Simulation summary

r2SCAN+rVV10 run on amorphous C₀.₈B₀.₁₅Si₀.₀₅ (density 2.049 g/cm³) (remark: a learned potential made the glass) finished: harmonic heat capacity at 500 K = 1.30 kJ/(kg K), harmonic heat capacity at 600 K = 1.45 kJ/(kg K)